Computed values

Si on C's site near the interface of nitrided SiO2 on the polar faces of 4H-SiC, 3.1 Å into the 4H-SiC from interface 2, the C face, (000-1), of 4H-SiC against nitrided SiO2, at a site bonded to 4 Si; HISS (remark: one site in one model; the same calculation in HSE06 missed its lab check); effective correlation energy U (charge -1): -0.76 eV
bulk ZnCl<sub>2</sub> crystal (space group Pna21), etch reaction ZnCl2(s) + 2 H(Me2amd)(g) → Zn(Me2amd)2(g) + 2 HCl(g) (Me2amd = N,N'-dimethylacetamidinate); ωB97M-V//r²SCAN+rVV10 (remark: only r2SCAN+rVV10 has a lab check's verdict); overall reaction energy per atom removed: 2.89 eV